1. indium sulfide (space group R-3c), [11-20] axis strained by +1%, remaining dimensions unchanged: DFT (PBEsol) harmonic average of the effective mass of holes over crystal directions 0.670 m_e, energy relative to the unstrained structure 0.792 meV per atom, σ (uniaxial, tension positive) 1.229 GPa
2. Sr2Hf2ZrO8 (space group C2/m), in the Ba2Hf2ZrO8 lattice: TASK harmonic average of the effective mass of holes over crystal directions 2.836 m_e
3. CsCl-type cesium bromide, (110) biaxial strain, ε = -1.6%: hybrid DFT (HSE06) (remark: doubtful) harmonic average of the effective mass of holes over crystal directions 1.268 m_e
4. SrHOCl (space group P63mc): DFT (r2SCAN) (remark: doubtful) harmonic average of the effective mass of holes over crystal directions 4.574 m_e